Simulation summary

## CeEu4S5 (I4/mmm, #139)
DFT (r2SCAN) results
saturation magnetisation μ_0M_s: 0.055 T
spin polarization at the Fermi level: 16 %

## Fr2AuBr (R-3m, #166)
hybrid DFT (HSE06) results
calculated smallest direct band-gap energy Eg,dir: 3.49 eV
calculated band gap with SOC: 3.02 eV
calculated SOC-corrected minimum direct gap: 3.39 eV